DFT results

Q: What does rev-vdW-DF2 give for an ordered monolayer of the phosphonic acid C2H7O3P (R-PO(OH)2 → RPO3H* + H*, R = ethyl, H* on a surface anion) on unfunctionalized AlN(10-10) (packing density 2.59 molecules/nm², 2 per supercell) (remark: protons moved, so the layer isn't quite the equation's product)?
A: The average number of molecule–surface bonds is 2 per molecule and the mean bonding distance between oxygen in the molecule and aluminum in the surface is 1.76 angstrom.

Q: What does rev-vdW-DF2 give for an ordered monolayer of the phosphonic acid C7H9O3P (R-PO(OH)2 → RPO3H* + ½ H2, R = benzyl) on unfunctionalized RuAl(110) (packing density 3.99 molecules/nm², 2 per supercell) (remark: r2SCAN+rVV10's magnetism here may be an artefact)?
A: The average number of molecule–surface bonds is 2 per molecule, the mean bonding distance between oxygen in the molecule and ruthenium in the surface is 2.25 angstrom and the mean bonding distance between oxygen in the molecule and aluminum in the surface is 1.89 angstrom.

Task: estimate the rev-vdW-DF2 result for an ordered monolayer of the thiol C7H8S (R-SH → RS* + ½ H2, R = benzyl) on bare TiN(100) (4.48 molecules per nm², 2 per cell).
Answer: average number of molecule–surface bonds 1.5 per molecule and mean bonding distance between sulfur in the molecule and titanium in the surface 2.55 angstrom

Q: What does rev-vdW-DF2 give for an ordered monolayer of the phosphonic acid C6H7O3P (R-PO(OH)2 → RPO3* + H2, R = phenyl) on bare Pt(111) (4.28 molecules per nm², 2 per cell)?
A: The average number of molecule–surface bonds is 3 per molecule and the mean bonding distance between oxygen in the molecule and platinum in the surface is 2.07 angstrom.

Task: estimate the rev-vdW-DF2 result for an ordered monolayer of C6H6O (R-OH → RO* + H*, R = phenyl, H* on a surface anion) on uncoated wurtzite-phase ZnO (10-10) (packing density 3.98 molecules/nm², 2 per supercell).
Answer: average number of molecule–surface bonds 1.5 per molecule, mean bonding distance between oxygen in the molecule and zinc in the surface 1.95 angstrom and adsorbate carbon to surface zinc bond length 2.23 angstrom